Computed values

Crystal; Space group; Functional; Formation energy [eV/atom]
AuNCO; Cmcm; vdW-DF2; 0.24